When platinum tin antimonide (Pt5SnSb) (P4/mmm) (at 6 gigapascals) is calculated with rSCAN, the calculated E_g is 0.0 eV.
When ScAl3BN5 (R3m) is calculated with HSE06 hybrid DFT, the calculated E_g is 4.0 eV.